DFT results

At the LAK on r2SCAN geometries level, an O atom (bonded to 1 In and 2 Ga; 2.88 Å from the defect) at interstitial H (charge +1; as a hydroxyl; nearest metals Ga at 2.3 Å, Ga at 2.3 Å, Zn at 2.5 Å, In at 2.9 Å and In at 3.0 Å) in InGaZnO₄ (amorphous, low density, 5.53 g/cm³) (remark: such values missed their lab check; a learned potential made the glass; includes a lasting rearrangement of the glass) shows an oxygen-17 quadrupolar coupling C_Q of 4.73 MHz.